Computed values

ordered Ge2Sn0.5Si0.5N4 in Pm was studied in GGA-PBEsol, where its energy of mixing from Ge2SiN4 and Ge2SnN4 in the Pm structure equals 28.53 meV/atom.